Calculated properties

Compound  Space group  Case  Method  Remark  Substitution energy E_sub [eV]
thortveitite-type scandium pyrosilicate  -  silicon-site gallium (Ga_{Si}), 1 out of 6  LDA  doubtful: it includes the strain energy of another functional's geometry  5.90
GeSi2O6  C2  Ga substituting for Ge, 1 in 4  PET-OMat-S (machine-learned potential)  -  1.24